First-principles data

crystal	space group	theory	remark	result
strontium copper oxide (SrCu2O3)	Cmmm, orthorhombic	r²SCAN+U	without scattering by spins	lattice thermal conductivity along the a axis at 300 K from the Boltzmann transport equation with r2SCAN+U 12.26 W/(m·K); lattice thermal conductivity along the b axis at 300 K (BTE, r2SCAN+U) 8.42 W/(m·K); c-axis lattice thermal conductivity at 300 K from the Boltzmann transport equation with r2SCAN+U 4.60 W/(m·K); maximum directional κL at 300 K from the r2SCAN+U phonon Boltzmann transport equation 12.26 W/(m·K); r2SCAN+U BTE mean phonon thermal conductivity at 300 K neglecting phonon-isotope scattering 8.48 W/(m·K)
SrCu(SO3)2	C2/c, monoclinic	r²SCAN+U	without scattering by spins	lattice thermal conductivity along the a axis at 300 K from the Boltzmann transport equation with r2SCAN+U 2.05 W/(m·K); lattice thermal conductivity along the b axis at 300 K (BTE, r2SCAN+U) 2.98 W/(m·K); c-axis lattice thermal conductivity at 300 K from the Boltzmann transport equation with r2SCAN+U 2.76 W/(m·K); maximum directional κL at 300 K from the r2SCAN+U phonon Boltzmann transport equation 3.24 W/(m·K); r2SCAN+U BTE mean phonon thermal conductivity at 300 K neglecting phonon-isotope scattering 2.57 W/(m·K)
copper mercury manganese oxide (CuHgMn2O6)	C2/m, monoclinic	r²SCAN+U	without scattering by spins	lattice thermal conductivity along the a axis at 300 K from the Boltzmann transport equation with r2SCAN+U 16.84 W/(m·K); lattice thermal conductivity along the b axis at 300 K (BTE, r2SCAN+U) 43.15 W/(m·K); c-axis lattice thermal conductivity at 300 K from the Boltzmann transport equation with r2SCAN+U 9.23 W/(m·K); maximum directional κL at 300 K from the r2SCAN+U phonon Boltzmann transport equation 43.15 W/(m·K); r2SCAN+U BTE mean phonon thermal conductivity at 300 K neglecting phonon-isotope scattering 24.87 W/(m·K)
lithium gallium chromium oxide (Li4GaCr3O8)	P2/m, monoclinic	r²SCAN+U	without scattering by spins	lattice thermal conductivity along the a axis at 300 K from the Boltzmann transport equation with r2SCAN+U 11.52 W/(m·K); lattice thermal conductivity along the b axis at 300 K (BTE, r2SCAN+U) 10.90 W/(m·K); c-axis lattice thermal conductivity at 300 K from the Boltzmann transport equation with r2SCAN+U 6.15 W/(m·K); maximum directional κL at 300 K from the r2SCAN+U phonon Boltzmann transport equation 11.53 W/(m·K); r2SCAN+U BTE mean phonon thermal conductivity at 300 K neglecting phonon-isotope scattering 9.37 W/(m·K)
Bi2NiO6	P42/mnm	r²SCAN+U	without scattering by spins	lattice thermal conductivity along the a axis at 300 K from the Boltzmann transport equation with r2SCAN+U 10.72 W/(m·K); lattice thermal conductivity along the b axis at 300 K (BTE, r2SCAN+U) 10.72 W/(m·K); c-axis lattice thermal conductivity at 300 K from the Boltzmann transport equation with r2SCAN+U 11.23 W/(m·K); maximum directional κL at 300 K from the r2SCAN+U phonon Boltzmann transport equation 11.23 W/(m·K); r2SCAN+U BTE mean phonon thermal conductivity at 300 K neglecting phonon-isotope scattering 10.93 W/(m·K)
NaCrGe2O6	C2/c, monoclinic	r²SCAN+U	without scattering by spins	lattice thermal conductivity along the a axis at 300 K from the Boltzmann transport equation with r2SCAN+U 3.71 W/(m·K); lattice thermal conductivity along the b axis at 300 K (BTE, r2SCAN+U) 3.99 W/(m·K); c-axis lattice thermal conductivity at 300 K from the Boltzmann transport equation with r2SCAN+U 5.63 W/(m·K); maximum directional κL at 300 K from the r2SCAN+U phonon Boltzmann transport equation 5.69 W/(m·K); r2SCAN+U BTE mean phonon thermal conductivity at 300 K neglecting phonon-isotope scattering 4.47 W/(m·K)
zinc vanadium oxide (Zn2VO4)	Imma, orthorhombic	r²SCAN+U	without scattering by spins	lattice thermal conductivity along the a axis at 300 K from the Boltzmann transport equation with r2SCAN+U 8.67 W/(m·K); lattice thermal conductivity along the b axis at 300 K (BTE, r2SCAN+U) 6.08 W/(m·K); c-axis lattice thermal conductivity at 300 K from the Boltzmann transport equation with r2SCAN+U 5.78 W/(m·K); maximum directional κL at 300 K from the r2SCAN+U phonon Boltzmann transport equation 8.67 W/(m·K); r2SCAN+U BTE mean phonon thermal conductivity at 300 K neglecting phonon-isotope scattering 6.90 W/(m·K)
orthorhombic copper metagermanate	-	r²SCAN+U+rVV10	without scattering by spins	lattice thermal conductivity along the a axis at 300 K from the Boltzmann transport equation with r2SCAN+U 5.03 W/(m·K); lattice thermal conductivity along the b axis at 300 K (BTE, r2SCAN+U) 20.97 W/(m·K); c-axis lattice thermal conductivity at 300 K from the Boltzmann transport equation with r2SCAN+U 3.66 W/(m·K); r2SCAN+U BTE mean phonon thermal conductivity at 300 K neglecting phonon-isotope scattering 10.04 W/(m·K); maximum directional κL at 300 K from the r2SCAN+U phonon Boltzmann transport equation 20.97 W/(m·K)
copper nickel oxide (Cu2NiO3)	Pmmn, orthorhombic	r²SCAN+U	without scattering by spins	lattice thermal conductivity along the a axis at 300 K from the Boltzmann transport equation with r2SCAN+U 25.63 W/(m·K); lattice thermal conductivity along the b axis at 300 K (BTE, r2SCAN+U) 20.13 W/(m·K); c-axis lattice thermal conductivity at 300 K from the Boltzmann transport equation with r2SCAN+U 15.62 W/(m·K); maximum directional κL at 300 K from the r2SCAN+U phonon Boltzmann transport equation 25.63 W/(m·K); r2SCAN+U BTE mean phonon thermal conductivity at 300 K neglecting phonon-isotope scattering 20.85 W/(m·K)
NiSeO4	Cmcm	r²SCAN+U	without scattering by spins	lattice thermal conductivity along the a axis at 300 K from the Boltzmann transport equation with r2SCAN+U 13.24 W/(m·K); lattice thermal conductivity along the b axis at 300 K (BTE, r2SCAN+U) 10.07 W/(m·K); c-axis lattice thermal conductivity at 300 K from the Boltzmann transport equation with r2SCAN+U 9.27 W/(m·K); maximum directional κL at 300 K from the r2SCAN+U phonon Boltzmann transport equation 13.24 W/(m·K); r2SCAN+U BTE mean phonon thermal conductivity at 300 K neglecting phonon-isotope scattering 11.03 W/(m·K)
double perovskite La2NiTiO6	-	r²SCAN+U	without scattering by spins	lattice thermal conductivity along the a axis at 300 K from the Boltzmann transport equation with r2SCAN+U 4.50 W/(m·K); lattice thermal conductivity along the b axis at 300 K (BTE, r2SCAN+U) 3.75 W/(m·K); c-axis lattice thermal conductivity at 300 K from the Boltzmann transport equation with r2SCAN+U 4.43 W/(m·K); maximum directional κL at 300 K from the r2SCAN+U phonon Boltzmann transport equation 4.50 W/(m·K); r2SCAN+U BTE mean phonon thermal conductivity at 300 K neglecting phonon-isotope scattering 4.22 W/(m·K)
zirconium vanadium chloride (ZrVCl6)	P-31c, trigonal	r²SCAN+U+rVV10	without scattering by spins	lattice thermal conductivity along the a axis at 300 K from the Boltzmann transport equation with r2SCAN+U 2.90 W/(m·K); lattice thermal conductivity along the b axis at 300 K (BTE, r2SCAN+U) 2.90 W/(m·K); c-axis lattice thermal conductivity at 300 K from the Boltzmann transport equation with r2SCAN+U 0.69 W/(m·K); r2SCAN+U BTE mean phonon thermal conductivity at 300 K neglecting phonon-isotope scattering 2.19 W/(m·K); lattice thermal conductivity along the most conductive direction at 300 K (dispersion-corrected r2SCAN+U) 2.9 W/(m·K)
Bi2Cu5B4O14	P-1	r²SCAN+U	without scattering by spins	lattice thermal conductivity along the a axis at 300 K from the Boltzmann transport equation with r2SCAN+U 1.58 W/(m·K); lattice thermal conductivity along the b axis at 300 K (BTE, r2SCAN+U) 1.92 W/(m·K); c-axis lattice thermal conductivity at 300 K from the Boltzmann transport equation with r2SCAN+U 1.87 W/(m·K); maximum directional κL at 300 K from the r2SCAN+U phonon Boltzmann transport equation 2.44 W/(m·K); r2SCAN+U BTE mean phonon thermal conductivity at 300 K neglecting phonon-isotope scattering 1.83 W/(m·K)
BaFe2(P2O7)F2	Pmmn, orthorhombic	r²SCAN+U	without scattering by spins	lattice thermal conductivity along the a axis at 300 K from the Boltzmann transport equation with r2SCAN+U 1.83 W/(m·K); lattice thermal conductivity along the b axis at 300 K (BTE, r2SCAN+U) 2.06 W/(m·K); c-axis lattice thermal conductivity at 300 K from the Boltzmann transport equation with r2SCAN+U 2.00 W/(m·K); maximum directional κL at 300 K from the r2SCAN+U phonon Boltzmann transport equation 2.06 W/(m·K); r2SCAN+U BTE mean phonon thermal conductivity at 300 K neglecting phonon-isotope scattering 1.97 W/(m·K)
mullite-type Bi2Fe2Al2O9	-	r²SCAN+U	without scattering by spins	lattice thermal conductivity along the a axis at 300 K from the Boltzmann transport equation with r2SCAN+U 4.92 W/(m·K); lattice thermal conductivity along the b axis at 300 K (BTE, r2SCAN+U) 5.91 W/(m·K); c-axis lattice thermal conductivity at 300 K from the Boltzmann transport equation with r2SCAN+U 6.77 W/(m·K); maximum directional κL at 300 K from the r2SCAN+U phonon Boltzmann transport equation 6.77 W/(m·K); r2SCAN+U BTE mean phonon thermal conductivity at 300 K neglecting phonon-isotope scattering 5.89 W/(m·K)
NaFeO2	P41212	r²SCAN+U	without scattering by spins	lattice thermal conductivity along the a axis at 300 K from the Boltzmann transport equation with r2SCAN+U 3.33 W/(m·K); lattice thermal conductivity along the b axis at 300 K (BTE, r2SCAN+U) 3.33 W/(m·K); c-axis lattice thermal conductivity at 300 K from the Boltzmann transport equation with r2SCAN+U 5.00 W/(m·K); maximum directional κL at 300 K from the r2SCAN+U phonon Boltzmann transport equation 5.00 W/(m·K); r2SCAN+U BTE mean phonon thermal conductivity at 300 K neglecting phonon-isotope scattering 3.89 W/(m·K)